compound, space group, case, method, density of states within about 0.4 eV of the Fermi level [states/eV per atom]
Sc2SbBi, Pbcm, "selenium dopant on a bismuth site, 1 in 8", HSE12s, 0.228